Calculated properties

Calculations on the ligand transfer F* + SOCl2 → Cl* + SOFCl, which hands Cl to a top Si atom (originally bonded to 3 N and 1 F) on β-Si3N4(0001) at a coverage of 6.0 F nm⁻² plus 6.0 NH nm⁻² (1.50 nm² cell) with HSE06-D3(BJ)//r2SCAN+rVV10 (remark: not checked against measurements) yield an adsorption energy of the unreacted molecule (negative = exothermic) of -0.51 eV, an energy of the separated products relative to the separated reactants of 0.46 eV, an energy change from the separated reactants to the products as adsorbed, desorption not included of 0.17 eV and an energy to desorb the gaseous product of 0.29 eV. With ωB97M-V//ωB97X-D3(BJ), we obtain for the gas-phase dissociative electron attachment e⁻ + SbCl3(PMe3) → SbCl2(PMe3) + Cl⁻ (remark: not checked against measurements) a thermochemical threshold at 0 K of -0.30 eV. Calculations on a pair made of gallium-site manganese and gallium-site cadmium in hexagonal gallium nitride (in its lowest form at each charge) with DD-r2SCAN (remark: not checked against measurements) yield a charge-state +1 relaxation volume, Fermi level pinned to the valence band edge of 6.8 Å3, a ΔV_rel (q = +1, E_F = E_C) of 12.8 Å3, a strain derivative of the defect formation energy, dE_f/dε, for biaxial tension in the (001) plane, q = +1, E_F at the VBM of -161 meV/% and a strain coefficient of the formation energy for uniaxial stress along [100], tension positive, charge state q = +1, E_F = VBM of -54 meV/%. With r2SCAN+rVV10//rev-vdW-DF2, we obtain for the reaction Rh(CH2CHCHCH2)(Cp)* → Rh(CH2CHCCH2)(Cp)* + H* on Rh(211) precovered with 7.3 CO per nm² (1.78 nm² cell) (remark: the same calculation in rev-vdW-DF2 missed its lab check on clean surfaces' barriers; the slab's lower magnetic state isn't used) a forward barrier E_a,fwd, referenced to the adsorbed reactant of 0.86 eV and a TS energy vs. gas-phase reactant of -2.76 eV. Calculations on vacancy-assisted tin migration in hafnium (P63/mmc) (on Hf's site, paired with a vacancy of Hf) with r2SCAN (remark: this method missed its lab check on differences between solutes) yield a Q with thermal equilibrium vacancies of 3.39 eV and a diffusion activation energy at constant vacancy concentration of 0.87 eV. Calculations on 90° Shockley partial dislocation with an Li interstitial in silicon (Fd-3m) (Burgers vector 1/6⟨112⟩, line along ⟨110⟩, glide plane (111), core structure: glide set, with the double-period reconstruction, one defect per 15.4 Å of line) with dielectric-dependent r2SCAN hybrid on r2SCAN geometries (remark: the same calculation in r2SCAN missed its lab check) yield an E_b to the dislocation (q = +1, E_b > 0 attractive) of 0.32 eV. Calculations on the reaction Co(CH3N(CH3)CH2CHN(CH3)CH3)Cl* → CoCl* + CH3N(CH3)CH2CHN(CH3)CH3* on Co(0001) with optB88-vdW//rev-vdW-DF2 (remark: this method puts whole depositions too far uphill) yield a ΔE_r (each adsorbed species calculated separately) of 0.10 eV. Calculations on an In atom (neighbours O at 2.13, 2.14, 2.15, 2.19, 2.25 and 2.41 Å; nearest metal Ga at 3.15 Å; 2.79 Å from the defect) at interstitial H (charge +1; as a hydroxyl; nearest metals Ga at 2.5 Å, In at 2.6 Å, Zn at 2.7 Å, In at 2.8 Å and Ga at 2.8 Å) in non-crystalline In–Ga–Zn oxide with [In]:[Ga]:[Zn] = 2:3:1 with LAK on r2SCAN geometries (remark: such values missed their lab check, which had only other elements; a learned potential made the glass) yield an indium-115 quadrupolar coupling C_Q of -121 MHz and an EFG asymmetry parameter η of 0.81. With r2SCAN ΔSCF on r2SCAN+rVV10 geometries, we obtain for an O atom (bonded to C and Hf) of intact adsorbed Hf(OtBu)4 on bare Ru(0001) (coverage 0.63 per nm²) (remark: not checked against measurements) a core-level O 1s binding-energy shift (relative to O bonded to C and Hf in gaseous Hf(OtBu)4, after adding the adsorbate-free surface's work function) of -0.27 eV, an initial-state part of the O 1s shift (relative to O bonded to C and Hf in gaseous Hf(OtBu)4, after adding the adsorbate-free surface's work function) of 1.47 eV and a final-state (screening) part of the O 1s shift (relative to O bonded to C and Hf in gaseous Hf(OtBu)4, after adding the adsorbate-free surface's work function) of -1.74 eV. Calculations on an α-In2Se3-type monolayer of Ga2SSe2 (S-Ga-Se-Ga-Se from the bottom) (relaxed from a polar start, fourfold metal below and sixfold above) with PBEsol (remark: not checked against measurements) yield a unit cell length a of 3.702 Å, a separation of the two outermost atomic planes of 6.20 Å, an out-of-plane offset of the central anion from the metals' mean height, positive upward of 0.370 Å, a 2D polarization P_z (+z upward, normal to the layers) of -9.06 pC/m and an electrostatic potential step ΔV (upper minus lower vacuum) of -1.023 V. Calculations on the gas-phase abstraction Rh(EtCp)(chd) + OH → Rh(cyclo[CH2CHCHCHCHCH])(EtCp) + H2O (chd: 1,3-cyclohexadiene) with PW6B95-D3(BJ)//ωB97X-D3(BJ) (remark: the same calculation in ωB97M-V missed its lab check on activation energies; part of the path wasn't followed, so the barrier may be higher) yield a ΔH‡ (298 K, doublet path, vs. separated reactants) of -68.1 kJ/mol. Calculations on an O atom (bonded to 1 In and 3 Zn; 3.14 Å from the defect) at an O vacancy holding one H (charge -1; as H on metal; the missing O was bonded to 1 In and 3 Zn; nearest metals In at 1.7 Å, Zn at 1.9 Å, Zn at 2.0 Å, Zn at 2.2 Å and Zn at 3.1 Å) in amorphous In-Zn mixed oxide with a molar In-to-Zn ratio of 1:3 with LAK on r2SCAN geometries (remark: such values missed their lab check; a learned potential made the glass; it may ionize in a larger cell; metals trap two of the electrons, and in HSE06 such forms are almost never as stable as charge +1) yield a ¹⁷O QCC (C_Q) of -2.29 MHz. Calculations on a Ga atom (bonded to 4 O; 2.53 Å from the defect) at interstitial H (charge -1; as a hydroxyl; nearest metals Ga at 2.5 Å, Zn at 2.5 Å, Ga at 2.5 Å, Ga at 2.7 Å and Ga at 2.8 Å) in amorphous Ga-Zn mixed oxide with a molar Ga-to-Zn ratio of 2:1 with r2SCAN (remark: not checked against measurements; a learned potential made the glass; metals trap two of the electrons; without the cell's charged background, about 0.2 eV higher per unit of positive charge; with the core hole its sign may differ) yield an initial-state ΔBE(Ga 1s) vs. the Ga mean in the defect-free film of 0.63 eV and an initial-state ΔBE(Ga 1s) vs. the same atom without the defect of 0.31 eV. Calculations on iron at an interstitial site in corundum (alumina) (in its lowest form at each charge) with HSE06 (remark: the supercell may bias an open shell's anisotropy; not checked against measurements) yield a variation in defect formation energy with Fermi level at the top of the valence band, charge state +1, isotropic volume change of -1.5% of 286 meV, a variation in defect formation energy with Fermi level at the top of the valence band, charge state +1, isotropic volume change of +1.5% of -277 meV, a strain-induced shift in formation energy under -2% in-plane biaxial strain on (001), q = +1, E_F = E_VBM of 493 meV, a strain-induced shift in formation energy under +2% in-plane biaxial strain on (001), q = +1, E_F = E_VBM of -264 meV, a strain-induced shift in formation energy for charge state q = +1 with E_F at the valence band maximum, uniaxial stress along [100], ε = -1% of 90 meV and a strain-induced shift in formation energy for charge state q = +1 with E_F at the valence band maximum, uniaxial stress along [100], ε = +1% of -51 meV. With RPBE, we obtain for a single Re atom adsorbed on Ti(0001) (remark: the same calculation in r2SCAN+rVV10 missed its lab check on barriers) an adatom migration barrier for hopping in the most favourable direction of 0.245 eV. With HSE06 on r2SCAN geometries, we obtain for the metal with the most spin at an O vacancy holding one H (charge 0; with one electron trapped on metals) in non-crystalline In–Ga–Zn oxide with [In]:[Ga]:[Zn] = 3:1:1 (remark: not checked against measurements; a learned potential made the glass; this method's Ga and In couplings were 30 to 70% too small in two measured radicals; the isotropic part lacks core polarization; such forms are almost never the stable ones; most sites may ionize in a larger cell; some sites have a separate and much higher structure than the next lower charge's) an isotropic part of the ¹¹⁵In hyperfine tensor, mean over 8 sites where that is In of 3865 MHz, a ¹¹⁵In isotropic hyperfine constant A_iso (lowest of the 8 sites at which that atom is In) of 2367 MHz, an isotropic hyperfine coupling constant (hfcc) of indium-115, maximum for the 8 sites in which that atom is indium of 5025 MHz and a 1σ of the ¹¹⁵In Fermi-contact hyperfine coupling across 8 sites where that is In of 1180 MHz. Calculations on a Ga atom (bonded to 4 O at 1.81 to 1.90 Å) in amorphous In-Ga oxide (In:Ga = 1:5) (defect-free, quenched sample 4) with LAK on r2SCAN geometries (remark: such values missed their lab check; a learned potential made the glass) yield a nuclear quadrupole coupling constant C_Q of ⁷¹Ga of 16.7 MHz. Calculations on hexafluoroacetylacetone (enol) adsorbed on fluorinated bixbyite In2O3(111), with 3.4 bridging F per nm² (coverage 0.56 per nm², intact) with ωB97M-V//r2SCAN+rVV10 (remark: not checked against measurements; at best metastable, as a reacted form is lower in r2SCAN+rVV10; a bond of the surface opens) yield an adsorbate binding energy E_b (more negative = stronger binding) of -1.65 eV. Calculations on a polar tetragonal (P4mm) BaTiO3(001) slab between the (001) faces of two short-circuited vanadium electrodes (17 cation planes thick, ending in BaO, bcc V strained to fit the film, started as one domain, polarity named as it started, planes counted from the interface that the polarization points away from) with r2SCAN+rVV10 (remark: not checked against measurements; the electrode is strained by up to 5.9%; the film split into two opposed domains, so its polarization and field are only means) yield an out-of-plane polar off-centering of cations relative to anions in cation plane 1 of 0.51 Å, an out-of-plane polar off-centering of cations relative to anions in cation plane 2 of 0.22 Å, an out-of-plane polar off-centering of cations relative to anions in cation plane 3 of 0.18 Å, an out-of-plane polar off-centering of cations relative to anions in cation plane 4 of 0.17 Å, an out-of-plane polar off-centering of cations relative to anions in cation plane 5 of 0.13 Å and an out-of-plane polar off-centering of cations relative to anions in cation plane 6 of 0.13 Å. With HISS, we obtain for H_i in low-density a-InGaZnO4 (ρ = 5.24 g/cm³) (remark: a learned potential made the glass; the activation energy is too high, to judge by measurements) an inter-sample standard deviation of the long-range activation barrier for migration from the deepest site, charge state +1 of 0.16 eV. With rev-vdW-DF2, we obtain for a ZrSSe (S-Zr-Se from the bottom) on HfSe2 bilayer in AbC BcA stacking (sites lettered from the bottom, anions in capitals, strained to a common lattice) (remark: not checked against measurements) an electrostatic potential difference (vacuum above minus vacuum below) of -100.8 mV, an interlayer shear mode frequency in the rigid-layer approximation of 9.5 cm⁻¹ and a wavenumber of the rigid-layer breathing mode of 30.1 cm⁻¹. With ωB97X-D3(BJ), we obtain for the NbBr5···(CH3)3CNH2 reactant complex on the gas-phase protonolysis pathway to Nb((CH3)3CNH)Br4 + HBr (singlet) a length of the Nb–Br bond that is cleaved in the reaction of 2.50 Å, a MBO(Nb–Br) for the bond broken during the reaction of 1.11, a length of the H–N bond that is cleaved in the reaction of 1.02 Å, a MBO(H–N) for the bond broken during the reaction of 0.95, a separation of the niobium and nitrogen atoms between which the reaction forms a bond of 2.37 Å and a Mayer bond order (MBO) of the Nb–N bond created during the reaction of 0.41. Calculations on the reaction OCHC(C)CHO* → CHC(C)CHO* + O* on Ir(100) with rev-vdW-DF2 (remark: not checked against measurements) yield a ΔE_r (each adsorbed species calculated separately) of 0.68 eV. Calculations on the splitting of surface-bound SiH3N(CH3)2 into surface-bound SiH2N(CH3)2 and H on the Co/Si-terminated (100) face of CoSi already carrying 8.5 adsorbed chlorine atoms per square nanometer (1.17 nm² cell) with harmonic transition-state theory on r2SCAN+rVV10//rev-vdW-DF2 (remark: the same calculation in rev-vdW-DF2 missed its lab check on clean surfaces' barriers; the surface itself rearranges; the energy of spin polarization is rev-vdW-DF2's; the layer rearranges into a higher form than its reference, and a lower one may exist; the slab's lower magnetic state isn't used; may be too fast, as any rise to the separated fragments isn't counted) yield a lg(k_fwd/s⁻¹) at 200 °C of 4.9, a lg(k_fwd/s⁻¹) at 300 °C of 6.0 and a lg(k_fwd/s⁻¹) at 400 °C of 6.8.